First-principles data

HSE06 hybrid DFT gives a Ge dangling bond (backed by two Si and one Ge) with added H near the interface of SiO2 on relaxed Si0.25Ge0.75(001) (1.4 Å into the Si0.25Ge0.75 from interface 1) (remark: one site in one model; a lower structure may be missing; this method missed its lab check) a binding energy (positive if bound) relative to interstitial H 8.6 Å into the Si0.25Ge0.75 (Fermi level at the VBM of Si0.25Ge0.75) of 1.94 eV, a binding energy (positive if bound) relative to interstitial H 8.6 Å into the Si0.25Ge0.75 (Fermi level at mid-gap of Si0.25Ge0.75) of 2.22 eV and a binding energy (positive if bound) relative to interstitial H 8.6 Å into the Si0.25Ge0.75 (Fermi level at the CBM of Si0.25Ge0.75) of 1.49 eV.